Simulation summary

Within r2SCAN+rVV10, the band of the bend of OH bonded to Hf and two La (the 3rd highest in wavenumber of 3 such; one mode per cell) at the reacting site before the step O-H* + O-HfCl3* → (O)2HfCl2* + HCl (earlier: HfCl4 binds at O-H and loses Cl as HCl) on hydroxylated hexagonal La2O3(0001), with 10.0 OH per nm² (1.2 nm² cell) (remark: not checked against measurements; one of several forms of this termination) is found to have a per-cell infrared absorption intensity for light polarized normal to the surface of 29 km/mol. The band of the Si-O stretch of OH bonded to Si (3 modes per cell) at the reacting site after the step Si-O-H* + HfCl4 → Si-O-HfCl3* + HCl (earlier: SiCl4 binds at O-H and loses Cl as HCl, then H2O replaces the grafted group's Cl with OH, releasing HCl (three times)) on (101) surface of α-cristobalite SiO2 with 4.9 Q³ silanols/nm² (1.6 nm² surface cell) was studied in r2SCAN+rVV10 (remark: not checked against measurements; the product may have lower forms), where its per-cell infrared absorption intensity for light polarized normal to the surface equals 200 km/mol. Within DFT-PBEsol, the band of the Si-H stretch of SiH bonded to three Si (one mode per cell) at the reacting site after the step SiH2Cl2(g) → SiHCl2* + H* (at an adatom and the nearest rest atom (bare Si and bare Si)) on clean Si(111)-2×2 with adatoms (1.5 nm² cell) (remark: not checked against measurements; the product may have lower forms; rough, from few k-points) is found to have an in-plane IR intensity per cell (x + y) of 0.4 km/mol. Within rev-vdW-DF2, the band of the antisymmetric Hf-O stretch of O bonded to three Hf and Mo (one mode per cell) at the reacting site after the step O-MoO2Cl* + H2O → O-MoO2(OH)* + HCl (earlier: MoO2Cl2 binds at O-H and loses Cl as HCl) on hydroxylated (-111) surface of monoclinic HfO2 with 2.3 terminal OH/nm² and 2.3 bridging OH/nm² (1.3 nm² surface cell) (remark: not checked against measurements; the product may have lower forms; less sure, as it couples to atoms that were held) is found to have a per-cell infrared absorption intensity for light polarized normal to the surface of 3.8 km/mol.